uncovered Ru(0001) compared with a SiOCH surrogate, methylated amorphous SiO2 carrying 2.8 Si-bound CH3 and 1.4 OH per nm², initial uptake of (2,4-dimethylpentadienyl)(ethylcyclopentadienyl)ruthenium after the inhibitor trimethoxy(propyl)silane (100 Pa; a layer with a one-molecule gap in each cell wherever it stays), P_prec = 10 Pa
functional: transition-state theory on r2SCAN+rVV10 (no better than guessing on published processes)
remark: this method missed its lab check on sticking probabilities; first steps on ideal surfaces, not a film's selectivity; one patch of a glass that a learned potential made; the slab may have a lower form; this approach missed its lab check on selectivity; uptake on SiOCH may be too low
log10 of the ratio of the uptake rate on Ru(0001) to that on SiOCH at 250 °C: 11.0
log10 of the ratio of the uptake rate on Ru(0001) to that on SiOCH at 350 °C: 9.5